Simulation summary

## a-Zr0.93La0.07Ox
r²SCAN+rVV10 results
remark: a learned potential made the glass
harmonic c_V at 500 K: 0.527 J g⁻¹ K⁻¹
harmonic c_V at 600 K: 0.544 J g⁻¹ K⁻¹